Calculated properties

a single Zn adatom on Mg(0001)
functional: r2SCAN+rVV10
distance to the nearest Mg atom (at its lowest site): 2.72 Å
height above the clean surface's outermost atom (at its lowest site): 1.78 Å
magnitude of its Hirshfeld spin moment (at its lowest site): 0.00 μB
energy in the hcp hollow less that in the fcc hollow: 0.042 eV